Simulation summary

| compound | system | theory | remark | result |
|---|---|---|---|---|
| (110)-oriented silicon in which every top surface atom carries one H atom | etch step (*Si)(*SiH)Si(OH)2 + H2O(g) → (*Si)Si(OH)3 + *SiH2 (H2O breaking the Si-Si chain bond; once the site has reacted with 1 H2O), 1.25 nm² surface cell | HSE06-D3(BJ)//r2SCAN+rVV10 with a ωB97M-V cluster correction | not checked against measurements | E_ads of the reactant (negative if bound) -0.44 eV; energy of the product state with respect to the non-interacting reactants -0.48 eV |
| amorphous InGaZnO4 | Zn atom (with a share of the trapped electrons; neighbours O at 2.00, 2.11 and 2.12 Å; nearest metal Zn at 2.53 Å; 1.54 Å from the defect) at an O vacancy with one H 3.5 Å away (charge -1; as H on metal; the missing O was bonded to 3 In and 1 Zn; the metals nearest to the vacant site are Zn at 1.5 Å, Zn at 1.7 Å, Zn at 1.8 Å, Zn at 2.4 Å and Zn at 3.2 Å) | r2SCAN ΔSCF | not checked against measurements; a learned potential made the glass; metals trap two of the electrons, and in HSE06 such forms are almost never as stable as charge +1; includes a lasting rearrangement of the glass; without the cell's charged background, about 0.2 eV higher per unit of positive charge | Zn 2p chemical shift in binding energy, referenced to the average of all Zn sites in the defect-free film 0.27 eV |